{"compound": "antimonselite (Sb2Se3)", "system": "Ar interstitial defect (Ar_i)", "method": "DD-RSH-CAM", "remark": "this charge state isn't settled", "distance between Ar and its nearest neighbor Se in the 0 charge state [Å]": 3.04, "distance between Ar and its nearest neighbor Se in the -2 charge state [Å]": 3.07}